Simulation summary

| formula | symmetry | method | result |
|---|---|---|---|
| BiCuPtS$_3$ | P2$_1$2$_1$2$_1$ | r²SCAN | nearest neighbours (Cu–S) 2.27 Å; nearest neighbours (Pt–S) 2.34 Å; nearest neighbours (Bi–S) 2.68 Å |
| Ag$_3$PS$_4$ | Pmn2$_1$ | r²SCAN | nearest neighbours (P–S) 2.05 Å; nearest neighbours (Ag–S) 2.52 Å |
| NaTlSn$_2$F$_6$ | R3 | r2SCAN+rVV10 | nearest neighbours (Sn–F) 2.06 Å; nearest neighbours (Na–F) 2.27 Å; nearest neighbours (Tl–F) 2.75 Å |
| ScBi$_2$ | I4/mmm | r2SCAN+rVV10 | nearest neighbours (Bi–Bi) 3.07 Å; nearest neighbours (Sc–Bi) 3.15 Å |